Computed values

LDA run on In5GaP4Sb2 in P3m1, neutral In vacancy (site 5 of 5), 36-atom cell, from the pure elements (remark: doubtful: it includes the strain energy of another functional's geometry) finished: ΔEf = 1.86 eV
OFR2 run on Sn7Ge2Si7 in P2, neutral Sn antisite on the Ge site, 32-atom cell, from the pure elements (remark: doubtful: it includes the strain energy of another functional's geometry) finished: ΔEf = -0.02 eV
r²SCAN run on strontium iron niobate (Sr2FeNbO6) in P21/c, neutral Nb vacancy, 40-atom cell, from the pure elements (remark: not the ground state; doubtful) finished: ΔEf = 11.53 eV
r2SCAN+rVV10 run on Al3N2P in Cm, neutral N vacancy (site 4 of 4), 36-atom cell, from the pure elements (remark: doubtful: it includes the strain energy of another functional's geometry) finished: ΔEf = 4.66 eV
r2SCAN+SOC run on Ti3TaC in C2/m, neutral Ti vacancy (13-fold site), 30-atom cell, from the pure elements (remark: doubtful: it includes the strain energy of another functional's geometry) finished: ΔEf = 3.20 eV
LDA run on Bi2InO4F in C2/m, neutral O vacancy (4-fold site), 24-atom cell, from the pure elements (remark: doubtful: it includes the strain energy of another functional's geometry) finished: ΔEf = 4.19 eV
WC run on Ti3MoRuCo in P4mm, neutral Co antisite on the Ru site, 24-atom cell, from the pure elements (remark: doubtful: it includes the strain energy of another functional's geometry) finished: ΔEf = 0.78 eV
MACE-MPA-0 (machine-learned potential) run on La2Au3Al4Ge in P-4m2, neutral Ge self-interstitial, 30-atom cell, from the pure elements finished: ΔEf = 2.07 eV
PET-MAD-S 1.6 (machine-learned potential) run on Ta5GaB2 in Fmmm, neutral Ga antisite on the Ta site (14-fold site), 32-atom cell, from the pure elements finished: ΔEf = 1.43 eV
r2SCAN+rVV10 run on lanthanum cobaltate (LaCoO3) in R-3c, neutral interstitial Li atom, 40-atom cell, from the pure elements (remark: doubtful: it includes the strain energy of another functional's geometry) finished: ΔEf = 1.01 eV
HSE run on AgCuIn4 in Cccm, neutral Ag antisite on the Cu site, 36-atom cell, from the pure elements (remark: doubtful: it includes the strain energy of another functional's geometry) finished: ΔEf = 0.04 eV
r²SCAN run on Fe4CoPdNi2 in Pm, neutral Fe antisite on the Co site (site 2 of 2), 48-atom cell, from the pure elements finished: ΔEf = 0.47 eV